Computed values

Calculations on moganite (SiO2) [C2/c, monoclinic] (-1.5% biaxial strain in the (100) plane) with GGA-PBEsol yield a strain energy of 0.880 meV per atom and a direction-averaged in-plane stress σ_ip (positive for tension) of -0.753 GPa.

Calculations on MgZn3S3Te [P3m1, trigonal] with WC (remark: doubtful: the gap is so narrow that the bands may be crossed or inverted) yield a calculated bandgap of 0.03 eV.

With GGA-PBEsol, we obtain for Y2PtNi [P4/mmm, tetragonal] a lowest optical-branch frequency at the BZ center (negative for an imaginary mode) of 91.23 cm^-1, a phonon-limited in-plane resistivity ρ_ab at 300 K of 11.22 μΩ cm, a c-axis resistivity due to electron-phonon scattering at 300 K of 11.70 μΩ cm, an EPC constant λ of 0.340 and an electronic MFP λ_e (T = 300 K) of 8.369 nm.

With r²SCAN, we obtain for InGaZnO4 [R3m, rhombohedral] an atomic volume of 11.7 Å³ per atom.